compound; system; method; remark; result
Ag in place of one Si atom 5.4 Å below the Si-terminated C49-TiSi2(021) surface; axes a < c < b; RPBE on rescaled rev-vdW-DF2 geometries; "the same calculation in rev-vdW-DF2 missed its lab check on pure metals; the real surface would probably be partly covered by its own adatoms"; reaction energy ΔE for host + Ag(s) → Ag-substituted host + Si(s) 1.68 eV
Mg_Ta defect at a depth of 3.7 Å in N-terminated ε-TaN(101̄1); -; r²SCAN+rVV10 on rescaled rev-vdW-DF2 geometries; the same calculation in rev-vdW-DF2 missed its lab check on pure metals; reaction energy ΔE for host + Mg(s) → Mg-substituted host + Ta(s) 1.32 eV